Simulation summary

PBE0-D3(BJ) predicts that the gas-phase reaction TiF4(PMe3) → TiF4 + PMe3 has a Ti-P distance to the leaving ligand in the reactant of 2.698 Å, a total Wiberg-Mayer bond order to the leaving ligand of 0.37, a relaxed force constant of the bond that breaks of 60 N/m, a Bader charge on the leaving ligand in the reactant of 0.18 e and an electronic dissociation energy to unrelaxed fragments of 116 kJ/mol.